breaking of the Ti-O bond in a cluster model of TiO2, Ti(OH)3-OTi(OH)3, on reaction with HF2⁻ in the aqueous phase, 1 further explicit water, [etchant] = 1 M, path with the metal binding the incoming group first by ωB97M-V/C-PCM//B3LYP-D4 (remark: this method missed its lab check; includes the metal's uptake of water; the metal may hold too few waters; with so few waters the separated reactants lie too high, so the etchant seems too reactive; forms with a further bridge, which can be much lower, were left out) → complexation free energy at 25 °C (reactant complex minus separated reactants) -3.6 kJ/mol, free energy of the Ti–F bond-forming transition state TS1 relative to the isolated reactants at 25 °C 4.9 kJ/mol, Gibbs free energy of the first intermediate (bond intact, new non-water ligand on the metal) relative to the separated reactants at 25 °C -25.1 kJ/mol, relative free energy of TS2 at 25 °C (Ti-F bond formation, separated reactants taken as zero) -19.0 kJ/mol, Gibbs free energy of the second intermediate (bond intact, new non-water ligand on the metal) relative to the separated reactants at 25 °C -62.2 kJ/mol, ΔG(separated reactants → Ti-O cleavage TS3) at 25 °C -7.0 kJ/mol
H3PO4-assisted hydrolysis of the Si-O bond in the Si(C2H5)(CH3)2-OSiH3 cluster model of a silylated oxide or low-k film, in aqueous solution, adduct-free direct pathway, 1 M etchant, 3 added explicit waters by ωB97M-V/C-PCM//B3LYP-D4 (remark: this method missed its lab check) → complexation free energy at 25 °C (reactant complex minus separated reactants) 24.2 kJ/mol, G(TS) − G(separated reactants) at 25 °C for forming Si-O, breaking Si-O and transferring 2 H 110.7 kJ/mol, ΔG(separated reactants → product complex) at 25 °C 32.9 kJ/mol
the aqueous cleavage of the In-N bond of In(NH2)2(NH3)-NHIn(NH2)2(NH3) (a cluster model of InN) by HF with H3O⁺, 3 further explicit waters, etchant at 1 mol/L, its parts already together, a path on which the metal first binds the new group by ωB97M-V/SMD//B3LYP-D4 (remark: this method missed its lab check; includes the metal's uptake of water; the metal may hold too few waters; forms with a further bridge, which can be much lower, were left out) → complexation free energy at 25 °C (reactant complex minus separated reactants) -410.6 kJ/mol, free energy of the In–F bond-forming transition state TS1 relative to the isolated reactants at 25 °C -378.6 kJ/mol, ΔG of the intermediate vs. separated reactants (bond intact, new ligand other than H2O on the metal, 25 °C) -431.6 kJ/mol, Gibbs free energy change ΔG on going from the separated reactants to the second TS (In–N scission) at 25 °C -346.0 kJ/mol, ΔG(separated reactants → product complex) at 25 °C -425.3 kJ/mol
SiHF-Si bond along an edge of a ten-atom silicon cage with H caps, as on Si(100), under aqueous H2O2/NH3 oxidation, stepwise oxidation by 1 molar preassociated etchant with 3 added explicit waters by r2SCAN-D4/SMD//B3LYP-D4 (remark: this method missed its lab check) → complexation free energy at 25 °C (reactant complex minus separated reactants) 25.6 kJ/mol, ΔG(separated reactants → intermediate adduct) at 25 °C -1.6 kJ/mol, ΔG(TS2) vs. separated reactants (Si–O formation, Si–Si and O–O scission, H transfer, 25 °C) -10.8 kJ/mol, ΔG(separated reactants → product complex) at 25 °C -489.2 kJ/mol